Calculations on AgInO2(01-12) on GaO2H(100) with r2SCAN+rVV10 yield a work of separation of 0.694 J/m², a shortest distance across of 1.45 Å and an interface dipole of -0.585 eV.

Calculations on a SrBi2O4(100)/MgS(100) heterostructure with r2SCAN+rVV10 with HSE06 band edges yield a valence offset (film less substrate) of -0.624 eV and a conduction offset (film less substrate) of -0.925 eV.

With r2SCAN+rVV10, we obtain for SrSn(010) on Ni2In3(10-10) a work of separation of 1.79 J/m², a shortest distance across of 2.68 Å and a contact potential of -2.17 eV.

Calculations on the Ta0.9La0.1O2.4/GaN heterojunction with dielectric-dependent PBE0 (remark: a learned potential made the glass) yield a calculated insulator gap of 5.57 eV.

With HSE06 with spin-orbit coupling where it matters, averaged at 300 K, over all directions, we obtain for Be2Ge2AsP3 (space group C2) (carriers: holes) a mean hole mass in HSE06 of 0.38 mₑ.

With r2SCAN+rVV10 with HSE06 band edges, we obtain for a LaCuO3(11-20)/Sr2GeSe4(100) Schottky contact (remark: this method failed a lab check: a barrier's change between two metals on one substrate) an electron barrier of 1.07 eV and a hole barrier of 1.57 eV.

Calculations on Ti2O(0001) on NdGa2(10-11), fit 2 with r2SCAN+rVV10 yield a work of separation of 2.90 J/m², a shortest distance across of 2.56 Å and a contact potential of 0.656 eV.

Calculations on the 2D heterostructure PbI2/PtSTe with HSE06 with r2SCAN's spin-orbit shift yield a calculated lower sheet's gap of 1.23 eV and a calculated upper sheet's gap of 2.54 eV.